Computed values

According to AM05, the neutral V_N defect in CuAu-ordered Ga0.5Al0.5N (32-site supercell) has a net spin moment of the cell of 0.926 μB and a largest spin moment on one atom of 0.080 μB.
At the PBE level, the neutral V_C defect in SrC2-II [C2/c, no. 15] (24-atom supercell, Sr-rich conditions) shows a formation energy of 3.13 eV.